Simulation summary

LAK on r²SCAN geometries run on a-InGaZnO4 at a low density of 5.53 g/cm³, Zn atom (bonded to 4 O; 3.76 Å from the defect) at interstitial H (charge +1; as a hydroxyl; nearest metals Ga at 2.4 Å, In at 2.7 Å, Ga at 2.8 Å, Zn at 2.9 Å and In at 3.5 Å) (remark: such values missed their lab check; a learned potential made the glass) finished: ⁶⁷Zn quadrupolar coupling constant C_Q = -24.7 MHz
ωB97X-D3(BJ) run on gas-phase protolysis MoH2Cp2 + N2H4 → MoH(NH2NH)Cp2 + H2 finished: Mo–H interatomic distance for the bond that reacts in the first reactant = 1.67 Å, Mayer bond order of the reacting Mo-H bond in the first reactant = 0.84, Hirshfeld charge of Mo in the first reactant = 0.35 e, second reactant's reacting H–N bond length = 1.02 Å, second-reactant Mayer bond order for the H–N bond that undergoes reaction = 0.99